Simulation summary

When Ti at the Zr position neighboring interstitial O in monoclinic ZrO2 (charge +1, spin 1/2, about C1 symmetry, nucleus: Ti with 7 O at 1.87 to 2.35 Å, part of the defect, 2.98 Å from the atom with the most spin) is calculated with DD-PBE0 on HSE06 geometries, the net spin on the atom (in its Voronoi cell) is -0.006 electrons.

We ran PBEsol ΔSCF on r2SCAN+rVV10 geometries on an O atom (in C12H28HfO4; bonded to C and Hf; O-C 1.41 Å, O-Hf 1.93 Å; one of 2 alike) of reacted Hf(OiPr)4 (split into C9H21HfO3 (on O) and C3H7O (on Si)) on amorphous SiO2 with 4.1 OH per nm² (coverage 0.34 per nm²) (remark: its lab check passed, but had no case like this; one small patch, and a learned potential made the glass; the surface is metastable, as it has a lower form; other products may be lower) and found that its core-level O 1s binding energy (from the vacuum level of the adsorbate-free surface, calibrated to one measured line) is 536.37 eV and its core-level O 1s binding-energy shift (relative to the substrate's own line) is -1.80 eV.

When the first intermediate in the aqueous cleavage of the Si-Ge bond of Si(OH)3-GeH3 (a cluster model of SiGe) by F⁻ with NH4⁺ (3 further explicit waters, etchant at 1 mol/L, its parts already together, associative path; at this point: adduct) is calculated with B3LYP-D4/C-PCM, the Si-Ge distance (bond to the leaving group) is 2.404 Å, the Si-F distance (new bond) is 1.794 Å and the angle between the new bond and the bond to the leaving group is 86 degrees.

We ran PBEsol at r2SCAN's lattice on C at the As position neighboring Sn at the Ga position in zinc-blende GaAs (F-43m, No. 216) (charge 0, C3v symmetry, local vibrational mode: the 2nd highest of 2, mainly a stretch of Sn-C) and found that its harmonic wavenumber (64-site cell, one k-point) is 511 cm-1.

We ran r2SCAN ΔSCF on r2SCAN+rVV10 geometries on an F atom (in a molecule with no bond to the surface; bonded to Cl; accepting 2 H bonds from O; one of 2 alike) of intact adsorbed ClF3 on hydroxyl-terminated α-Al2O3(0001) at a bridging OH coverage of 15.3 nm⁻² (surface coverage 0.73 nm⁻²) (remark: not checked against measurements; less sure, as electrons probably drifted into a level that the hole pulls down) and found that its core-level F 1s binding-energy shift (relative to F bonded to Cl in gaseous ClF3, F-Cl 1.71 Å) is -2.99 eV and its final-state (screening) part of the F 1s shift (relative to F bonded to Cl in gaseous ClF3, F-Cl 1.71 Å) is -1.71 eV.

When the gas-phase reaction CH2CCHNH2 → CHCCHNH2 + H is calculated with ωB97M-V//PBE0-D3(BJ) (remark: not checked against measurements), the reaction enthalpy at 298 K is 356.0 kJ/mol.

We ran r2SCAN+rVV10 on a 3-atom Co cluster on bare Ge(100), with buckled dimers (p(2×2)) (lowest form found, including any reaction with the surface) (remark: this method missed its lab check; an atom lies within the surface; it reacts with the surface, and a lower structure may well be missing; the reference is hcp Co, though this method puts fcc lower) and found that its energy per atom relative to the bulk metal is 0.68 eV.

When the cleavage of the Si–N bond of the silicon nitride cluster model SiF3-NHSiF3 by HF in aqueous solution (3 extra explicit H2O, [etchant] = 1 M, associative alternative to the lowest pathway found) is calculated with r2SCAN-D4/SMD//B3LYP-D4 (remark: this method missed its lab check; ωB97M-V's Si-N barriers are far below those from measured etch rates), the Gibbs energy barrier at 25 °C (largest rise from the reactants or any minimum reached first) is 28.3 kJ/mol.

We ran r2SCAN meta-GGA on substitutional B neighboring Fe in an interstitial position in diamond cubic Si (Fd-3m, No. 227) (charge state +1, Cs symmetry, close to C3v) and found that its mean distance from B to 4 Si neighbours (for the defect's B, 64-site cell, one k-point) is 2.141 Å and its net spin moment is 4 μB.

We ran r2SCAN+rVV10 on the ligand transfer F* + TiCl4 → Cl* + TiFCl3, which hands Cl to a top Zr atom (originally bonded to 6 F) on a-ZrF4 (lateral cell area of 1.39 nm²) (remark: one site of one small amorphous model) and found that its Cl-Zr distance at the transition state (a bond that the reaction forms) is 2.40 Å, its Ti-F distance at the transition state (a bond that the reaction forms) is 1.86 Å, its Ti-Cl distance at the transition state (a bond that the reaction breaks) is 3.06 Å, its F-Zr distance at the transition state (a bond that the reaction breaks) is 2.22 Å and its lower bound on the transition state's imaginary frequency is 31 cm-1.

We ran RPBE on an isolated Mg adatom at the A step of stepped Au(111) (square microfacet) (remark: the same calculation in r2SCAN+rVV10 missed its lab check on metal adatoms; the adatom is metastable, as it's lower once it enters or rearranges the surface) and found that its adsorption energy at the step's foot, from the free atom (negative if bound) is -2.324 eV.

When As at the Se position in zinc-blende ZnSe (total magnetization (μB): 0 for q = +1, 1 for q = 0) is calculated with r2SCAN meta-GGA (remark: one charge would lose its carrier to a band; from an extrapolated curve; such values missed their lab check), the relaxation energy (charge +1, from the geometry of charge 0) is 0.29 eV.

We ran r2SCAN meta-GGA on sodium interstitial in amorphous HfO2 (charge q = +1, average of all cells) (remark: not checked against measurements; a learned potential made the glass; a lower path may be missing) and found that its barrier to migrate 10 Å from its lowest site is 2.74 eV.

When Be on C's site in 4H-SiC (P63mc) (4H polytype, charge +1, spin 3/2, on the quasi-cubic site of C, about C3v symmetry, nucleus: Si with 3 C at 1.85 Å and 1 Be at 2.11 Å, 2.11 Å from the atom with the most spin) is calculated with HSE06 hybrid DFT (remark: this charge is never the stable one; the isotropic part lacks core polarization), the principal ²⁹Si hyperfine value (smallest in size) is -8.06 MHz, the principal ²⁹Si hyperfine value (middle in size) is -8.06 MHz and the principal ²⁹Si hyperfine value (largest in size) is -48.6 MHz.

We ran r2SCAN with HSE06 band edges on Au on B's site in Al7BN8 (Cm) (an ordered alloy, in the growth that favours it most, with chemical potentials relative to the elements of 0 eV for Au and -1.72 eV for B) (remark: the host itself is unstable; the chemical potentials are unsure; not converged with the cell's size; not checked against measurements) and found that its formation energy with Fermi level at valence band top (charge +2) is 2.15 eV, its formation energy with Fermi level at valence band top (charge -1) is 5.16 eV, its formation energy with Fermi level at valence band top (charge -2) is 7.70 eV and its formation energy with Fermi level in mid gap is 2.62 eV.

We ran r2SCAN meta-GGA on a N-on-B antisite in BN (F-43m, No. 216) (charge -1, Cs symmetry, atom: the defect's N, with 2 N as neighbours) and found that its bond angle N-N-N is 124 degrees.